{"formula": "Fe3RuCo2Ni2", "sg": "Fmm2, No. 42", "xc": "BEEF-vdW", "remark": "doubtful: it includes the strain energy of another functional's geometry", "enthalpy of mixing ΔH_mix from the Pmmm end members Ru2CoNi and Fe2CoNi [meV/atom]": 26.03}
{"formula": "FeRu3Co2Ni2", "sg": "Fmm2", "xc": "BEEF-vdW", "remark": "doubtful: it includes the strain energy of another functional's geometry", "enthalpy of mixing ΔH_mix from the Pmmm end members Ru2CoNi and Fe2CoNi [meV/atom]": 16.59}